DFT results

[r2SCAN] gallium zinc oxide (amorphous, 1 Ga per 5 Zn), O atom (bonded to 1 Ga and 3 Zn; 2.86 Å from the defect) at an O vacancy holding two H (charge +2; as one H on metal and a hydroxyl; the missing O was bonded to 1 Ga and 3 Zn; nearest metals Ga at 1.7 Å, Zn at 2.1 Å, Zn at 2.1 Å, Zn at 2.3 Å and Zn at 3.4 Å) (remark: not checked against measurements; a learned potential made the glass; without the cell's charged background, about 0.2 eV higher per unit of positive charge; with the core hole its sign may differ): initial-state O 1s core-level binding energy shift relative to the O average in the defect-free film = 0.13 eV, initial-state oxygen 1s core-electron binding energy minus that of the same atom without the defect = 0.25 eV
[r2SCAN] indium gallium oxide (amorphous, 1 In per 1 Ga), O atom (bonded to 3 In and 1 Ga; 3.95 Å from the defect) at interstitial H (charge +1; as a hydroxyl; nearest metals Ga at 2.5 Å, In at 2.6 Å, Ga at 2.6 Å, Ga at 2.7 Å and In at 2.8 Å) (remark: not checked against measurements; a learned potential made the glass; includes a lasting rearrangement of the glass; without the cell's charged background, about 0.2 eV higher per unit of positive charge; with the core hole its sign may differ): initial-state O 1s core-level binding energy shift relative to the O average in the defect-free film = 0.28 eV, initial-state oxygen 1s core-electron binding energy minus that of the same atom without the defect = 0.09 eV
[r2SCAN] amorphous In-Ga-Zn-O (In:Ga:Zn = 5:1:6), O atom (bonded to 1 In and 3 Zn; to 1 In and 2 Zn without the defect; 2.78 Å from the defect) at interstitial H (charge -1; as H on metal; nearest metals Zn at 1.7 Å, Zn at 1.8 Å, Zn at 2.9 Å, Zn at 2.9 Å and In at 3.1 Å) (remark: not checked against measurements; a learned potential made the glass; usually not the lowest form at this charge; without the cell's charged background, about 0.2 eV higher per unit of positive charge; with the core hole its sign may differ): initial-state O 1s core-level binding energy shift relative to the O average in the defect-free film = -0.21 eV, initial-state oxygen 1s core-electron binding energy minus that of the same atom without the defect = 0.01 eV
[r2SCAN] indium zinc oxide (amorphous, 1 In per 3 Zn), O atom (bonded to 4 Zn; 3.87 Å from the defect) at interstitial H (charge +1; as a hydroxyl; nearest metals Zn at 2.3 Å, Zn at 2.4 Å, In at 2.6 Å, In at 2.8 Å and In at 2.9 Å) (remark: not checked against measurements; a learned potential made the glass; without the cell's charged background, about 0.2 eV higher per unit of positive charge; with the core hole its sign may differ): initial-state O 1s core-level binding energy shift relative to the O average in the defect-free film = 0.28 eV, initial-state oxygen 1s core-electron binding energy minus that of the same atom without the defect = 0.26 eV
[r2SCAN] amorphous In-Ga-Zn-O (In:Ga:Zn = 1:4:1), O atom (bonded to 2 In and 1 Ga; to 1 In, 1 Ga and 1 Zn without the defect; 1.93 Å from the defect) at an O vacancy (charge +2; the missing O was bonded to 1 In and 2 Ga; nearest metals In at 1.8 Å, Ga at 2.2 Å, Ga at 2.5 Å, In at 3.2 Å and Ga at 3.5 Å) (remark: not checked against measurements; a learned potential made the glass; includes a lasting rearrangement of the glass; without the cell's charged background, about 0.2 eV higher per unit of positive charge; with the core hole its sign may differ): initial-state O 1s core-level binding energy shift relative to the O average in the defect-free film = -0.04 eV, initial-state oxygen 1s core-electron binding energy minus that of the same atom without the defect = 0.26 eV
[r2SCAN] amorphous In2O3, O atom (bonded to 4 In; 3.26 Å from the defect) at interstitial H (charge +1; as a hydroxyl; nearest metals In at 2.6 Å, In at 2.6 Å, In at 2.6 Å, In at 2.7 Å and In at 2.8 Å) (remark: not checked against measurements; a learned potential made the glass; without the cell's charged background, about 0.2 eV higher per unit of positive charge; with the core hole its sign may differ): initial-state O 1s core-level binding energy shift relative to the O average in the defect-free film = -0.09 eV, initial-state oxygen 1s core-electron binding energy minus that of the same atom without the defect = 0.14 eV
[r2SCAN] gallium zinc oxide (amorphous, 1 Ga per 2 Zn), O atom (bonded to 2 Ga and 1 Zn; 2.52 Å from the defect) at an O vacancy holding two H (charge +2; as one H on metal and a hydroxyl; the missing O was bonded to 2 Ga and 1 Zn; nearest metals Ga at 1.9 Å, Ga at 1.9 Å, Ga at 2.9 Å, Zn at 3.0 Å and Zn at 3.3 Å) (remark: not checked against measurements; a learned potential made the glass; without the cell's charged background, about 0.2 eV higher per unit of positive charge; with the core hole its sign may differ): initial-state O 1s core-level binding energy shift relative to the O average in the defect-free film = -0.06 eV, initial-state oxygen 1s core-electron binding energy minus that of the same atom without the defect = 0.01 eV
[r2SCAN] amorphous Ga-Zn oxide (Ga:Zn = 2:1), O atom (bonded to 2 Ga and 1 Zn; 3.50 Å from the defect) at an O vacancy with one H 3.5 Å away (charge -1; as H on metal; the missing O was bonded to 2 Ga and 1 Zn; the metals nearest to the vacant site are Ga at 1.3 Å, Ga at 1.8 Å, Zn at 2.1 Å, Ga at 3.2 Å and Ga at 3.5 Å) (remark: not checked against measurements; a learned potential made the glass; metals trap two of the electrons; without the cell's charged background, about 0.2 eV higher per unit of positive charge; with the core hole its sign may differ): initial-state O 1s core-level binding energy shift relative to the O average in the defect-free film = -0.33 eV, initial-state oxygen 1s core-electron binding energy minus that of the same atom without the defect = -0.12 eV
[r2SCAN] indium zinc oxide (amorphous, 1 In per 2 Zn), O atom (bonded to 1 In and 3 Zn; 3.47 Å from the defect) at an O vacancy (charge 0; the missing O was bonded to 1 In and 3 Zn; nearest metals Zn at 1.7 Å, Zn at 1.8 Å, In at 2.2 Å, Zn at 2.7 Å and In at 3.0 Å) (remark: not checked against measurements; a learned potential made the glass; it may ionize in a larger cell; includes a lasting rearrangement of the glass; with the core hole its sign may differ): initial-state O 1s core-level binding energy shift relative to the O average in the defect-free film = 0.32 eV, initial-state oxygen 1s core-electron binding energy minus that of the same atom without the defect = -0.34 eV
[r2SCAN] amorphous In-Ga-Zn-O (In:Ga:Zn = 1:3:6), O atom (bonded to 1 Ga and 3 Zn; 3.43 Å from the defect) at an O vacancy (charge +2; the missing O was bonded to 1 In and 3 Zn; nearest metals Zn at 2.2 Å, Zn at 2.2 Å, Zn at 2.3 Å, In at 2.4 Å and Zn at 3.0 Å) (remark: not checked against measurements; a learned potential made the glass; includes a lasting rearrangement of the glass; without the cell's charged background, about 0.2 eV higher per unit of positive charge; with the core hole its sign may differ): initial-state O 1s core-level binding energy shift relative to the O average in the defect-free film = -0.42 eV, initial-state oxygen 1s core-electron binding energy minus that of the same atom without the defect = -0.27 eV
[r2SCAN] indium gallium oxide (amorphous, 1 In per 2 Ga), O atom (bonded to 1 In and 2 Ga; 3.78 Å from the defect) at an O vacancy (charge 0; the missing O was bonded to 1 In and 2 Ga; nearest metals Ga at 1.7 Å, In at 1.8 Å, Ga at 2.4 Å, Ga at 3.4 Å and Ga at 3.4 Å) (remark: not checked against measurements; a learned potential made the glass; it may ionize in a larger cell; with the core hole its sign may differ): initial-state O 1s core-level binding energy shift relative to the O average in the defect-free film = -0.34 eV, initial-state oxygen 1s core-electron binding energy minus that of the same atom without the defect = -0.21 eV
[r2SCAN] amorphous In-Ga-Zn-O (In:Ga:Zn = 1:3:2), O atom (bonded to 1 In, 2 Ga and 1 Zn; 2.69 Å from the defect) at an O vacancy holding two H (charge +2; as one H on metal and a hydroxyl; the missing O was bonded to 1 Ga and 3 Zn; nearest metals Zn at 1.8 Å, Zn at 1.9 Å, Ga at 2.2 Å, Zn at 2.9 Å and Ga at 3.3 Å) (remark: not checked against measurements; a learned potential made the glass; without the cell's charged background, about 0.2 eV higher per unit of positive charge; with the core hole its sign may differ): initial-state O 1s core-level binding energy shift relative to the O average in the defect-free film = 0.02 eV, initial-state oxygen 1s core-electron binding energy minus that of the same atom without the defect = 0.34 eV
[r2SCAN] amorphous In-Ga-Zn oxide (In:Ga:Zn = 3:1:1), O atom (bonded to 1 In, 1 Ga and 2 Zn; 3.97 Å from the defect) at an O vacancy holding one H (charge -1; as H on metal; the missing O was bonded to 2 In, 1 Ga and 1 Zn; nearest metals Zn at 2.0 Å, Ga at 2.1 Å, In at 2.3 Å, In at 2.5 Å and In at 3.2 Å) (remark: not checked against measurements; a learned potential made the glass; it may ionize in a larger cell; metals trap two of the electrons, and in HSE06 such forms are almost never as stable as charge +1; without the cell's charged background, about 0.2 eV higher per unit of positive charge; with the core hole its sign may differ): initial-state O 1s core-level binding energy shift relative to the O average in the defect-free film = -0.14 eV, initial-state oxygen 1s core-electron binding energy minus that of the same atom without the defect = -0.19 eV
[r2SCAN] amorphous In-Ga-Zn-O (In:Ga:Zn = 2:3:1), O atom (bonded to 1 In, 2 Ga and 1 Zn; 2.65 Å from the defect) at interstitial H (charge -1; as H on metal; nearest metals Zn at 1.7 Å, Zn at 2.0 Å, In at 2.4 Å, In at 2.8 Å and Ga at 3.6 Å) (remark: not checked against measurements; a learned potential made the glass; usually not the lowest form at this charge; includes a lasting rearrangement of the glass; without the cell's charged background, about 0.2 eV higher per unit of positive charge; with the core hole its sign may differ): initial-state O 1s core-level binding energy shift relative to the O average in the defect-free film = -0.27 eV, initial-state oxygen 1s core-electron binding energy minus that of the same atom without the defect = 0.35 eV
[r2SCAN] amorphous In-Ga-Zn-O (In:Ga:Zn = 4:2:3), O atom (bonded to 3 In and 1 Zn; 3.73 Å from the defect) at an O vacancy with one H 3.5 Å away (charge -1; as H on metal; the missing O was bonded to 3 In and 1 Zn; the metals nearest to the vacant site are In at 1.9 Å, In at 2.2 Å, In at 2.2 Å, In at 2.4 Å and Zn at 2.9 Å) (remark: not checked against measurements; a learned potential made the glass; it may ionize in a larger cell; metals trap two of the electrons, and in HSE06 such forms are almost never as stable as charge +1; without the cell's charged background, about 0.2 eV higher per unit of positive charge; with the core hole its sign may differ): initial-state O 1s core-level binding energy shift relative to the O average in the defect-free film = -0.18 eV, initial-state oxygen 1s core-electron binding energy minus that of the same atom without the defect = -0.44 eV
[r2SCAN] indium zinc oxide (amorphous, 5 In per 1 Zn), O atom (bonded to 3 In and 1 Zn; 3.87 Å from the defect) at an O vacancy (charge +2; the missing O was bonded to 2 In and 1 Zn; nearest metals Zn at 2.1 Å, In at 2.5 Å, In at 2.5 Å, Zn at 2.6 Å and In at 3.4 Å) (remark: not checked against measurements; a learned potential made the glass; without the cell's charged background, about 0.2 eV higher per unit of positive charge; with the core hole its sign may differ): initial-state O 1s core-level binding energy shift relative to the O average in the defect-free film = 0.16 eV, initial-state oxygen 1s core-electron binding energy minus that of the same atom without the defect = -0.15 eV
[r2SCAN] indium gallium oxide (amorphous, 3 In per 1 Ga), O atom (bonded to 3 In and 1 Ga; 2.99 Å from the defect) at an O vacancy holding two H (charge 0; as two H on metals; the missing O was bonded to 2 In and 2 Ga; nearest metals Ga at 1.8 Å, In at 2.3 Å, Ga at 2.5 Å, In at 2.6 Å and Ga at 3.5 Å) (remark: not checked against measurements; a learned potential made the glass; with the core hole its sign may differ): initial-state O 1s core-level binding energy shift relative to the O average in the defect-free film = 0.23 eV, initial-state oxygen 1s core-electron binding energy minus that of the same atom without the defect = 0.01 eV
[r2SCAN] amorphous In-Ga-Zn-O (In:Ga:Zn = 10:1:1), O atom (bonded to 3 In and 1 Ga; to 4 In without the defect; 1.72 Å from the defect) at an O vacancy (charge +2; the missing O was bonded to 2 In and 1 Ga; nearest metals Ga at 1.3 Å, In at 2.4 Å, In at 2.5 Å, Zn at 2.9 Å and In at 3.3 Å) (remark: not checked against measurements; a learned potential made the glass; includes a lasting rearrangement of the glass; without the cell's charged background, about 0.2 eV higher per unit of positive charge; with the core hole its sign may differ): initial-state O 1s core-level binding energy shift relative to the O average in the defect-free film = -0.03 eV, initial-state oxygen 1s core-electron binding energy minus that of the same atom without the defect = 0.32 eV
[r2SCAN] amorphous In-Ga oxide (In:Ga = 2:1), O atom (bonded to 2 In and 1 Ga; 3.44 Å from the defect) at an O vacancy holding one H (charge +1; as H on metal; the missing O was bonded to 4 In; nearest metals In at 2.2 Å, In at 2.2 Å, In at 2.5 Å, In at 2.6 Å and Ga at 3.6 Å) (remark: not checked against measurements; a learned potential made the glass; without the cell's charged background, about 0.2 eV higher per unit of positive charge; with the core hole its sign may differ): initial-state O 1s core-level binding energy shift relative to the O average in the defect-free film = -0.06 eV, initial-state oxygen 1s core-electron binding energy minus that of the same atom without the defect = 0.04 eV
[r2SCAN] indium zinc oxide (amorphous, 1 In per 1 Zn), O atom (bonded to 2 In and 2 Zn; 2.83 Å from the defect) at an O vacancy holding one H (charge +1; as H on metal; the missing O was bonded to 1 In and 2 Zn; nearest metals Zn at 1.8 Å, Zn at 1.9 Å, In at 2.4 Å, In at 3.4 Å and Zn at 3.5 Å) (remark: not checked against measurements; a learned potential made the glass; without the cell's charged background, about 0.2 eV higher per unit of positive charge; with the core hole its sign may differ): initial-state O 1s core-level binding energy shift relative to the O average in the defect-free film = 0.16 eV, initial-state oxygen 1s core-electron binding energy minus that of the same atom without the defect = 0.08 eV
[r2SCAN] amorphous In-Ga-Zn-O (In:Ga:Zn = 2:1:2), O atom (bonded to 1 In, 2 Ga and 1 Zn; 2.65 Å from the defect) at an O vacancy holding one H (charge +1; as H on metal; the missing O was bonded to 2 In and 1 Zn; nearest metals In at 2.1 Å, Zn at 2.5 Å, Zn at 2.6 Å, In at 2.7 Å and Zn at 3.2 Å) (remark: not checked against measurements; a learned potential made the glass; without the cell's charged background, about 0.2 eV higher per unit of positive charge; with the core hole its sign may differ): initial-state O 1s core-level binding energy shift relative to the O average in the defect-free film = 0.69 eV, initial-state oxygen 1s core-electron binding energy minus that of the same atom without the defect = 0.14 eV
[r2SCAN] amorphous In-Ga-Zn-O (In:Ga:Zn = 1:1:2), O atom (bonded to 1 In and 3 Zn; 2.81 Å from the defect) at an O vacancy with one H 4.8 Å away (charge -1; as H on metal; the missing O was bonded to 1 In and 2 Zn; the metals nearest to the vacant site are In at 1.4 Å, Zn at 2.0 Å, Zn at 2.5 Å, Zn at 3.1 Å and Zn at 3.3 Å) (remark: not checked against measurements; a learned potential made the glass; metals trap two of the electrons, and in HSE06 such forms are almost never as stable as charge +1; without the cell's charged background, about 0.2 eV higher per unit of positive charge; with the core hole its sign may differ): initial-state O 1s core-level binding energy shift relative to the O average in the defect-free film = 0.40 eV, initial-state oxygen 1s core-electron binding energy minus that of the same atom without the defect = -0.03 eV
[r2SCAN] amorphous In-Ga oxide (In:Ga = 1:5), O atom (bonded to 1 In and 2 Ga; 2.94 Å from the defect) at an O vacancy (charge 0; the missing O was bonded to 3 Ga; nearest metals Ga at 1.5 Å, Ga at 1.6 Å, Ga at 2.3 Å, In at 3.5 Å and Ga at 3.7 Å) (remark: not checked against measurements; a learned potential made the glass; with the core hole its sign may differ): initial-state O 1s core-level binding energy shift relative to the O average in the defect-free film = 0.04 eV, initial-state oxygen 1s core-electron binding energy minus that of the same atom without the defect = -0.22 eV
[r2SCAN] gallium zinc oxide (amorphous, 1 Ga per 1 Zn), O atom (neighbours Zn at 1.90 Å (which has 5 O), Zn at 1.94 Å (4 O), Zn at 1.95 Å (4 O)), defect-free, melt-quenched sample 5 (remark: not checked against measurements; a learned potential made the glass): initial-state O 1s core-level binding energy shift relative to the O average in the defect-free film = -0.51 eV
[r2SCAN] amorphous In-Ga-Zn-O (In:Ga:Zn = 1:2:1), O atom (bonded to 2 Ga and 1 Zn; to 2 Ga and 2 Zn without the defect; 3.31 Å from the defect) at an O vacancy holding one H (charge +1; as H on metal; the missing O was bonded to 1 In, 1 Ga and 1 Zn; nearest metals Ga at 1.8 Å, Zn at 2.3 Å, In at 2.6 Å, Ga at 3.2 Å and Zn at 3.3 Å) (remark: not checked against measurements; a learned potential made the glass; without the cell's charged background, about 0.2 eV higher per unit of positive charge; with the core hole its sign may differ): initial-state O 1s core-level binding energy shift relative to the O average in the defect-free film = -0.35 eV, initial-state oxygen 1s core-electron binding energy minus that of the same atom without the defect = -0.34 eV
[r2SCAN] amorphous In-Ga-Zn-O (In:Ga:Zn = 1:1:4), O atom (bonded to 1 In, 1 Ga and 1 Zn; to 1 In, 1 Ga and 2 Zn without the defect; 1.60 Å from the defect) at interstitial H (charge -1; as a hydroxyl; nearest metals Zn at 2.3 Å, Zn at 2.7 Å, Zn at 2.7 Å, Ga at 2.8 Å and In at 2.8 Å) (remark: not checked against measurements; a learned potential made the glass; metals trap two of the electrons, and in HSE06 such forms are almost never as stable as charge +1; includes a lasting rearrangement of the glass; without the cell's charged background, about 0.2 eV higher per unit of positive charge; with the core hole its sign may differ): initial-state O 1s core-level binding energy shift relative to the O average in the defect-free film = 0.12 eV, initial-state oxygen 1s core-electron binding energy minus that of the same atom without the defect = -0.28 eV
[r2SCAN] amorphous In-Zn oxide (In:Zn = 2:1), O atom (bonded to 4 In; 2.76 Å from the defect) (the lower in shift of 2 such) at an O vacancy (charge +2; the missing O was bonded to 4 In; nearest metals In at 2.3 Å, In at 2.4 Å, In at 2.5 Å, In at 2.8 Å and Zn at 3.4 Å) (remark: not checked against measurements; a learned potential made the glass; without the cell's charged background, about 0.2 eV higher per unit of positive charge; with the core hole its sign may differ): initial-state O 1s core-level binding energy shift relative to the O average in the defect-free film = 0.08 eV, initial-state oxygen 1s core-electron binding energy minus that of the same atom without the defect = 0.35 eV
[r2SCAN] amorphous-phase Ga2O3, O atom (bonded to 3 Ga; 3.87 Å from the defect) at an O vacancy (charge +2; the missing O was bonded to 3 Ga; nearest metals Ga at 2.1 Å, Ga at 2.2 Å, Ga at 3.0 Å, Ga at 3.1 Å and Ga at 3.3 Å) (remark: not checked against measurements; a learned potential made the glass; without the cell's charged background, about 0.2 eV higher per unit of positive charge; with the core hole its sign may differ): initial-state O 1s core-level binding energy shift relative to the O average in the defect-free film = 0.60 eV, initial-state oxygen 1s core-electron binding energy minus that of the same atom without the defect = 0.42 eV
[r2SCAN] gallium zinc oxide (amorphous, 5 Ga per 1 Zn), O atom (bonded to 3 Ga; 2.78 Å from the defect) at an O vacancy holding one H (charge +1; as H on metal; the missing O was bonded to 3 Ga; nearest metals Ga at 1.7 Å, Ga at 1.8 Å, Ga at 2.6 Å, Ga at 3.3 Å and Ga at 3.4 Å) (remark: not checked against measurements; a learned potential made the glass; includes a lasting rearrangement of the glass; without the cell's charged background, about 0.2 eV higher per unit of positive charge; with the core hole its sign may differ): initial-state O 1s core-level binding energy shift relative to the O average in the defect-free film = 0.78 eV, initial-state oxygen 1s core-electron binding energy minus that of the same atom without the defect = 0.25 eV
[r2SCAN] amorphous In-Ga-Zn-O (In:Ga:Zn = 3:2:1), O atom (bonded to 1 In and 2 Ga; 2.90 Å from the defect) at interstitial H (charge -1; as H on metal; nearest metals In at 1.8 Å, Zn at 2.1 Å, Ga at 2.7 Å, Zn at 3.1 Å and Ga at 3.5 Å) (remark: not checked against measurements; a learned potential made the glass; usually not the lowest form at this charge; without the cell's charged background, about 0.2 eV higher per unit of positive charge; with the core hole its sign may differ): initial-state O 1s core-level binding energy shift relative to the O average in the defect-free film = -0.22 eV, initial-state oxygen 1s core-electron binding energy minus that of the same atom without the defect = -0.03 eV
[r2SCAN] amorphous In-Ga-Zn-O (In:Ga:Zn = 2:1:1), O atom (bonded to 2 In and 1 Ga; 2.55 Å from the defect) at an O vacancy with one H 2.1 Å away (charge -1; as H on metal; the missing O was bonded to 2 In and 1 Ga; the metals nearest to the vacant site are Ga at 1.5 Å, In at 1.7 Å, In at 2.3 Å, Ga at 3.8 Å and In at 3.9 Å) (remark: not checked against measurements; a learned potential made the glass; metals trap two of the electrons, and in HSE06 such forms are almost never as stable as charge +1; without the cell's charged background, about 0.2 eV higher per unit of positive charge; with the core hole its sign may differ): initial-state O 1s core-level binding energy shift relative to the O average in the defect-free film = 0.04 eV, initial-state oxygen 1s core-electron binding energy minus that of the same atom without the defect = -0.04 eV
[r2SCAN] amorphous In-Ga-Zn-O (In:Ga:Zn = 4:1:1), O atom (bonded to 2 In, 1 Ga and 1 Zn; 3.44 Å from the defect) at interstitial H (charge -1; as H on metal; nearest metals In at 1.8 Å, Zn at 2.0 Å, In at 2.6 Å, Ga at 3.0 Å and Ga at 3.2 Å) (remark: not checked against measurements; a learned potential made the glass; usually not the lowest form at this charge; without the cell's charged background, about 0.2 eV higher per unit of positive charge; with the core hole its sign may differ): initial-state O 1s core-level binding energy shift relative to the O average in the defect-free film = 0.13 eV, initial-state oxygen 1s core-electron binding energy minus that of the same atom without the defect = 0.12 eV